compound & space group & functional & result & experiment \\
\hline
NiSnSe & P213 & r2SCAN & density 7.65 g/cm³; energy above competing phases 14 meV/atom; cohesive energy 3.83 eV/atom; states at Fermi level 0.19 per eV per atom & - \\
Hg8Cd15MoSe16S8 & P1 & r²SCAN+rVV10 & density 6.21 g/cm³; energy above competing phases 104 meV/atom; cohesive energy 2.58 eV/atom; states at Fermi level 0.06 per eV per atom & - \\
CaZn2In & P63/mmc & r2SCAN & density 5.51 g/cm³; energy above competing phases 214 meV/atom; cohesive energy 2.04 eV/atom; states at Fermi level 0.26 per eV per atom & - \\
Co6Ga19 & C2/m & r2SCAN & density 7.73 g/cm³; energy above competing phases 65 meV/atom; cohesive energy 3.41 eV/atom; states at Fermi level 0.26 per eV per atom & - \\
AgNb14O36 & Immm & r2SCAN & density 4.58 g/cm³; energy above competing phases 19 meV/atom; cohesive energy 6.59 eV/atom; states at Fermi level 0.07 per eV per atom & - \\
Ca2PaP3 & C2/m & r2SCAN & density 4.62 g/cm³; energy above competing phases -141 meV/atom; cohesive energy 4.93 eV/atom & - \\
VBe16Ge15As32 & P-4 & r²SCANh & density 4.83 g/cm³; energy above competing phases 24 meV/atom & - \\
CaCoO3 & C2/m & r2SCAN & density 4.58 g/cm³; energy above competing phases 40 meV/atom; cohesive energy 5.06 eV/atom & - \\
Ag2InTe3 & Imm2 & r²SCAN+rVV10 & density 6.11 g/cm³; energy above competing phases 56 meV/atom; cohesive energy 2.93 eV/atom; states at Fermi level 0.50 per eV per atom & - \\
LaPd2Al2 & P4/nmm & r2SCAN & density 6.83 g/cm³; energy above competing phases 0 meV/atom; cohesive energy 4.75 eV/atom; states at Fermi level 0.71 per eV per atom & - \\
BiIn2AsS6 & P21 & r²SCAN+rVV10 & density 5.03 g/cm³; energy above competing phases 43 meV/atom; cohesive energy 3.42 eV/atom & - \\
Mg8GaSn7As16 & I-4 & HSEsol & density 4.46 g/cm³; energy above competing phases 39 meV/atom & - \\
spinel ZnGa2O4 & Fd-3m & r²SCAN+U+rVV10 & density 6.23 g/cm³ & density 6.17 g/cm³ (spinel, single crystal) \\
Ta4SeS & P4mm & r²SCAN+D4 & density 12.78 g/cm³; energy above competing phases 33 meV/atom; states at Fermi level 0.59 per eV per atom & - \\
Cd2SiTe4 & I-42m & r2SCAN & density 5.18 g/cm³; energy above competing phases 15 meV/atom; cohesive energy 2.62 eV/atom & - \\
SrYO & C2/m & r²SCAN+rVV10 & density 3.29 g/cm³; energy above competing phases 77 meV/atom; cohesive energy 5.15 eV/atom; states at Fermi level 0.68 per eV per atom & - \\
Ag8CrSb7S8 & P1 & r²SCAN+rVV10 & density 5.80 g/cm³; energy above competing phases 171 meV/atom; cohesive energy 3.14 eV/atom & - \\
Ba3Fe2O6 & R-3 & r²SCAN+U & density 5.07 g/cm³; energy above competing phases 41 meV/atom & - \\
rock-salt RbF & Fm-3m & r2SCAN & density 3.88 g/cm³; cohesive energy 3.68 eV/atom & density 3.8665 g/cm³ (NaCl structure), cohesive energy 169.8 kcal/mol \\
Sm3NS3 & Pnma & r2SCAN & density 5.95 g/cm³; energy above competing phases -3 meV/atom & - \\
CuGa3(NO2)4(NO3)16 & C2 & r²SCAN+rVV10 & density 2.48 g/cm³; energy above competing phases 3 meV/atom; cohesive energy 3.78 eV/atom & - \\
GdNiGa2 & Cmmm & r2SCAN & density 8.15 g/cm³; energy above competing phases -32 meV/atom; cohesive energy 4.26 eV/atom; states at Fermi level 0.46 per eV per atom & - \\
Ba2PtSn6 & Amm2 & r²SCAN+rVV10 & density 7.13 g/cm³; energy above competing phases 109 meV/atom; cohesive energy 4.04 eV/atom; states at Fermi level 0.42 per eV per atom & - \\
SrAu3 & Pnma & r²SCAN+rVV10 & density 12.52 g/cm³; energy above competing phases 31 meV/atom; cohesive energy 3.92 eV/atom; states at Fermi level 0.26 per eV per atom & - \\